formula  space group  theory  formation energy [eV/atom]
La2In2Ge2O  I4/mmm  r2SCAN meta-GGA  -0.94